Crystal  Symmetry  Case  Functional  Remark  Result
monoclinic BiSbTe3  P2/m  cobalt at the antimony position, alloy with ordered site occupancies  r2SCAN+rVV10 with HSE06 band edges  an unsure finite-size correction; spin-orbit coupling matters here, and is left out; less sure for a partly filled d or f shell; this method missed its lab check  E(0/-1) - E_VBM 0.03 eV; E_CBM - E(0/-1) 0.57 eV
rock salt ZnO with Ge on 2.08% of the cation sites and compensating vacancies on 2.08% of the cation sites  -  stress-free, one quasi-random Zn46GeO48 cell  r2SCAN+rVV10  -  effective coordination number of Zn 5.9; mean bond length at Zn sites 2.123 Å; effective coordination number of Ge 5.9; mean bond length at Ge sites 1.914 Å; effective coordination number of O 5.8; mean bond length at O sites 2.116 Å
4H-SiC  P63mc  interstitial Ru, net spin 0 μB at charge 0 and 1 μB at charge -1  DD-r2SCAN  one charge is never the lowest (negative U); such barriers missed their lab check, and real ones can be far lower  classical barrier for electron capture at charge state 0 (configuration-coordinate diagram) 0.14 eV; electron capture barrier from Marcus theory (initial charge state 0) 0.12 eV; activation barrier for capture of a hole at charge -1, Marcus model 0.93 eV
the gas-phase ion-pair formation e⁻ + MnCp(CO)(N2) → MnCp(CO)⁻ + N2⁺ + e⁻  -  -  PBE0-D3(BJ)//ωB97X-D3(BJ)  not checked against measurements; a ground state's spin is unsure  thermodynamic threshold (T = 0 K) 15.36 eV
ordered Hf0.5Zr0.5O2  Pc  tantalum at the hafnium position, net magnetization 0 μB (q = -3), 1 μB (q = -4)  HSE06 hybrid DFT  from an extrapolated curve; such values missed their lab check  E_rel (q = -4, from the q = -3 geometry) 0.81 eV; Huang–Rhys factor for lattice relaxation after the charge-state change -3 → -4, evaluated in charge state -4 43
V2AlC  P63/mmc  B migration by the interstitial mechanism  RPBE on rescaled r2SCAN geometries  not checked against measurements  classical (001) in-plane migration barrier (no ZPE) 0.70 eV; activation energy for migration in the (001) plane including r2SCAN zero-point energy 0.68 eV
cubic BAs  -  nickel at the boron position, net magnetization 2 μB (q = -1), 1 μB (q = -2)  HISS  -  mass-weighted displacement ΔQ between charge states -1 and -2 1.68 amu^½ Å; maximum displacement of any atom between the q = -1 and q = -2 geometries 0.11 Å
aqueous H2O2/F⁻ oxidation of the edge SiHF-Si bond on an H-terminated Si10 cage representing Si(100)  -  +3 explicit H2O, [preassociated etchant] = 1 M, stepwise oxidation  ωB97M-V/SMD//B3LYP-D4  this method missed its lab check; the change with temperature is unreliable; B3LYP-D4 and ωB97M-V disagree, so the saddle may be misplaced  overall free-energy barrier ΔG‡ (80 °C, largest climb from the reactants or any earlier minimum, even an off-pathway one) 73.9 kJ mol⁻¹; log10(k_Eyring/s⁻¹) per bond at 80 °C with 1 mol/L pre-associated etchant 1.9
elementary step SiH2Cl2* → SiHCl2* + H* on CoSi2(111) (Si termination) with N,N'-diisopropylacetamidinate pre-adsorbed at 1.3 per nm²  -  1.49 nm² cell, iPr-amd: N,N'-diisopropylacetamidinate  harmonic transition-state theory on rev-vdW-DF2  this method missed its lab check on clean surfaces' barriers  log10 of the forward rate coefficient in s⁻¹ at 200 °C 4.8; log10 of the forward rate coefficient in s⁻¹ at 300 °C 6.1; log10 of the forward rate coefficient in s⁻¹ at 400 °C 7.0; lg(k_rev/s⁻¹) at 300 °C, site-normalised, unit coverages -2.6; log10 of the unblocked reaction probability per gas-surface encounter at 300 °C (no blocking by the layer) -6.7
m-HfO2  -  copper at the hafnium position, charge state -2, 1 unpaired electron, off-centre Cu, no phonon scattering by free carriers, 1×10^20 cm^-3 defects, averaged over crystal directions  HSE06 (partly with r2SCAN force constants) + T-matrix and Boltzmann transport  the same calculation in r2SCAN missed its lab check on dopants that give free carriers; the defect's scattering is probably a little low; leaves out scattering by the defect's spin or reorientation; the host's anharmonic force constants fit less well than usual  phonon thermal conductivity at 300 K with defect-induced force-constant changes but no mass difference 9.97 W m-1 K-1
N diffusion along the Σ5 (001) twist grain boundary in bcc Mo  -  -  r2SCAN meta-GGA  this method missed its lab check  Q along [310] (formation + migration) 1.77 eV; Q along [-130] (formation + migration) 1.77 eV; activation energy in the easiest direction minus the bulk value 0.98 eV; ΔQ + E_seg for the direction of lowest activation energy, with ΔQ = Q_gb − Q_bulk -1.71 eV
zircon-type HfSiO4  -  complex formed by aluminum at the silicon position and titanium at the hafnium position, charge +2, spin 3/2, about C1 symmetry, nucleus: O with 1 Si at 1.63 Å, 1 Hf at 2.27 Å and 1 Ti at 2.30 Å, 4.04 Å from the atom with the most spin  r2SCAN on HSE06 geometries  -  ¹⁷O quadrupolar coupling constant C_Q 4.05 MHz; integrated spin magnetization in the atom's Voronoi volume 0.357 electrons
interstitial H in amorphous In-Ge oxide (In:Ge = 5:1)  -  mean over sites  HSE06 (relaxed in HSE06)  a learned potential made the glass; not checked against measurements; some of its traps are shallow in r2SCAN, and may ionise in a larger cell  hydride-to-hydroxyl conversion energy at charge -1 with two electrons trapped beside the OH -0.70 eV
SiO2 on Si(110)  -  O atom (bonded to 1 P at 1.61 Å and 1 Si at 1.63 Å with an angle of 153°; bonded to the added P; 1.8 Å into the amorphous SiO2 from the interface) at a Si dangling bond (backed by two O and one Si) with P in place of the Si (charge 0; 1.5 Å into the amorphous SiO2 from the interface) in a stack  r2SCAN ΔSCF on HSE06 geometries  atoms' shifts narrowly missed their lab check; one small model of the interface  O 1s core-level shift with respect to the mean binding energy in the interior of a-SiO2 without the defect -0.57 eV
α-cristobalite SiO2(101) with 4.9 single silanols per nm²  -  reaction O-H* + BCl3 + MeNH2 → O-BCl2* + MeNH2·HCl (first ligand exchange), 1.63 nm² cell  r2SCAN+rVV10  the saddle covers only a later part of the step  transition-state shift in the cell's outward dipole with respect to the surface before the reaction step -0.02 e Å
wurtzite AlN  P63mc  complex formed by germanium at the aluminum position and lithium at the aluminum position, charge +1, spin 1, about C1 symmetry, nucleus: N with 3 Al at 1.89 to 1.92 Å and 1 Li at 2.17 Å, with the most spin  HSE06 hybrid DFT  the ground state is unsure  isotropic ¹⁴N hfcc 9.81 MHz; ¹⁴N anisotropic hyperfine constant b (A∥ = a + 2b) 17.8 MHz; ¹⁴N nuclear quadrupole coupling constant 5.77 MHz; nuclear quadrupole coupling asymmetry η 0.04; integrated spin magnetization in the atom's Voronoi volume 0.767 electrons; integrated s spin density inside the atomic PAW sphere 0.017 electrons